We ran r2SCAN molecular dynamics on one impact of a neutral 15 eV He atom on pristine W(100) (incident along the normal, on a line that passes 0.70 Å from W at the top and 1.64 Å from W 1.5 Å below the top, slab at 0 K, depths below the host's highest atom, negative above it) (remark: one trajectory, not a mean) and found that its kinetic energy of the projectile (at 13.9 fs) is 12.34 eV, its kinetic energy of the projectile (at 16.6 fs) is 12.68 eV, its kinetic energy of the projectile (at 24.4 fs) is 13.55 eV, its kinetic energy of the projectile (at 32 fs) is 13.94 eV, its kinetic energy of the projectile (at 39.5 fs) is 14.31 eV and its kinetic energy of the projectile (at 46.9 fs) is 14.39 eV. We ran r2SCAN molecular dynamics on one impact of a neutral 6.8 eV Xe atom on pristine Pt(111) (incident at 30° from the normal, on a line that passes 0.41 Å from Pt at the top and 0.81 Å from Pt 2.3 Å below the top, slab at 0 K, depths below the host's highest atom, negative above it) (remark: one trajectory, not a mean) and found that its kinetic energy of the projectile (at 129.6 fs) is 1.42 eV, its kinetic energy of the projectile (at 171.6 fs) is 1.99 eV, its kinetic energy of the projectile (at 207.6 fs) is 2.06 eV, its kinetic energy of the projectile (at 243.6 fs) is 2.03 eV and its kinetic energy of the projectile (at 279.6 fs) is 2.00 eV. When one impact of a neutral 5 eV Cl atom on Si(100)-(2×1):F with one F per dimer Si atom (incident along the normal, on a line that passes 1.31 Å from Si 2.5 Å below the top and 0.63 Å from Si 3.9 Å below the top, slab at 0 K, depths below the host's highest atom, negative above it) is calculated with r2SCAN molecular dynamics (remark: the total energy wasn't well conserved; one trajectory, not a mean), the kinetic energy of the projectile (at 292.5 fs) is 0.80 eV. When one impact of a neutral 25 eV Ar atom on clean monoclinic HfO2(-111) surface (incident along the normal, aimed at a point 0.1 Å from the middle of the widest gap between the top atoms, on a line that passes 0.30 Å from O 2.0 Å below the top and 1.78 Å from Hf 1.5 Å below the top, slab at 0 K, depths below the host's highest atom, negative above it) is calculated with r2SCAN molecular dynamics (remark: one trajectory, not a mean), the kinetic energy of the projectile (at 35.3 fs) is 4.63 eV, the kinetic energy of the projectile (at 55.5 fs) is 3.36 eV, the kinetic energy of the projectile (at 68 fs) is 5.52 eV, the kinetic energy of the projectile (at 80.2 fs) is 6.59 eV, the kinetic energy of the projectile (at 102.2 fs) is 7.58 eV and the kinetic energy of the projectile (at 113 fs) is 7.61 eV.